{"compound": "Cu3AsS4", "space_group": "P-43m, No. 215", "system": "substitutional palladium on the arsenic site (PdAs), 1 out of 4", "method": "DFT (PBEsol)", "average DOS within approximately ±0.4 eV of the Fermi level [states/eV per atom]": 0.468}
{"compound": "SrFe2NAs", "space_group": "Cmcm, No. 63", "method": "DFT (r2SCAN)", "Debye temperature ΘD from the average sound velocity [K]": 476.2}
{"compound": "CoAsO4", "space_group": "C2/m, No. 12", "system": "isolated sheet, 4-layer", "method": "HSE06+D3", "theoretical VBM–CBM gap [eV]": 4.25}
{"compound": "Co2PdAl3", "space_group": "P4/mmm, No. 123", "system": "(110) surface plane, d_slab = 4.0 Å", "method": "DFT (r2SCAN)", "E_vac − EF [eV]": 4.81}